Simulation summary

compound  space group  system  theory  remark  computed Eg [eV]  measured
hexagonal SbNbP₂Cl₂  P6̄m2, hexagonal  -  DFT-LDA  -  0.00  -
O3-NaCoO2  R-3m  -  GW (G₀W₀@PBE)  -  1.91  -
monoclinic ordered Hf₀.₂₅Ti₀.₇₅Si  P2₁/m, monoclinic  -0.75% uniaxial strain parallel to [100]  DFT (PBEsol)  -  0.00  -
orthorhombic FeSb₂  Pnnm, orthorhombic  Pnnm starting model  r2SCAN meta-GGA  doubtful: so small a gap may close between the k-points  0.06  band gap = 0.05 eV
stannite-type Cu₂CdSnSe₄  -  4 GPa  LDA+U  -  0.00  Cu2CdSnSe4 (tetragonal, I-42m) at ambient pressure: band gap = 0.96 eV
trigonal Si₃C  P3m1, trigonal  +1.6% (0001) biaxial strain  DFT (PBEsol)  -  0.00  -
trigonal Sn₄C₃Ge  P3m1, trigonal  -1.5% (112̄0) biaxial strain  DFT-LDA  -  0.00  -
orthorhombic ordered Ta₀.₅Nb₀.₅N  Imm2, orthorhombic  -  DFT-LDA  -  0.36  -